Simulation summary

Crystal, System, Functional, Remark, Lower limit of log_10[R_uptake(Cu(111))/R_uptake(SiOCH)] at 150 °C, Lower limit of log_10[R_uptake(Cu(111))/R_uptake(SiOCH)] at 250 °C, Lower limit of log_10[R_uptake(Cu(111))/R_uptake(SiOCH)] at 350 °C, "Upper limit of the common logarithm of the uptake rate on Cu(111) divided by that on SiOCH, 150 °C", "Upper limit of the common logarithm of the uptake rate on Cu(111) divided by that on SiOCH, 250 °C", "Upper limit of the common logarithm of the uptake rate on Cu(111) divided by that on SiOCH, 350 °C"
"bare Cu(111) versus methylated amorphous SiO2 (a model of SiOCH), with 2.8 Si-CH3 and 1.4 OH per nm²", "initial uptake of dimethylbis(methylcyclopentadienyl)hafnium with no inhibitor, precursor at 10 Pa", transition-state theory on optB88-vdW//r²SCAN+rVV10 (no better than guessing on published processes), "r2SCAN+rVV10 missed its lab check on sticking probabilities; first steps on ideal surfaces, not a film's selectivity; one patch of a glass that a learned potential made; the limits are for a further step that takes 1 s or no time; the slab may have a lower form; this approach missed its lab check on selectivity; uptake on Cu(111) may be too high", -8.8, -7.0, -5.5, -5.3, -4.5, -3.8